Calculated properties

## Br3ClGeTl2 (space group #71)
DFT (LDA) results
50th-percentile optical transition energy: 4.365 eV